First-principles data

According to r²SCAN+rVV10 on r²SCAN geometries, brittle cleavage along a (111) sheet of W solutes occupying Cu lattice sites in cubic copper in Fm-3m (4.52 W per nm² or 1 per 4 primitive cells of the plane, neutral cell, cut between atomic planes 2.06 Å apart) (remark: not checked against measurements) has an ideal work of separation to form two relaxed surfaces of 3.99 J/m².

At the PBEsol level, brittle cleavage along a (0001) sheet of Y solutes occupying Co lattice sites in hexagonal cobalt metal in P6₃/mmc (4.78 Y per nm² or 1 per 4 primitive cells of the plane, neutral cell, cut between atomic planes 1.98 Å apart) (remark: not checked against measurements) shows an ideal work of separation to form two relaxed surfaces of 2.67 J/m².